When CaLa4Sn15 (P4/mmm) is calculated with DFT (r2SCAN), the real part of the relative permittivity at 633 nm is -19 and the Im(ε) at 633 nm is 22.

We ran DFT (r2SCAN) on Y3InC3 (Pmma) and found that its real part of the relative permittivity at 633 nm is 2.9 and its Im(ε) at 633 nm is 9.7.

When Au5Ga2Sn2 (C2/m) is calculated with DFT (r2SCAN), the real part of the relative permittivity at 633 nm is -18 and the Im(ε) at 633 nm is 20.

We ran DFT (r2SCAN) on TiCrGe (P-62m) and found that its real part of the relative permittivity at 633 nm is 7.4 and its Im(ε) at 633 nm is 27.

When LuRuGe (Pnma) is calculated with DFT (r2SCAN), the real part of the relative permittivity at 633 nm is 2.6 and the Im(ε) at 633 nm is 17.

We ran DFT (r2SCAN) on Sc2Bi (I4/mmm) and found that its real part of the relative permittivity at 633 nm is 7.3 and its Im(ε) at 633 nm is 9.0.

When Fe5Ga2Al (I4/mmm) is calculated with DFT (r2SCAN), the real part of the relative permittivity at 633 nm is 1.1 and the Im(ε) at 633 nm is 15.

When GaSn4Te5 (Immm) is calculated with r2SCAN+rVV10, the real part of the relative permittivity at 633 nm is -26 and the Im(ε) at 633 nm is 51.

We ran DFT (r2SCAN) on Y2ScMg (Imm2) and found that its real part of the relative permittivity at 633 nm is -4.8 and its Im(ε) at 633 nm is 21.

When La3Cu4Sb4O2 (I4/mmm) is calculated with DFT (r2SCAN), the real part of the relative permittivity at 633 nm is 1.0 and the Im(ε) at 633 nm is 15.

When TeSe (I4/m) is calculated with r2SCAN+rVV10, the real part of the relative permittivity at 633 nm is -4.8 and the Im(ε) at 633 nm is 10.

When Ce3Tl (Pm-3m) is calculated with DFT (r2SCAN), the real part of the relative permittivity at 633 nm is -8.1 and the Im(ε) at 633 nm is 26.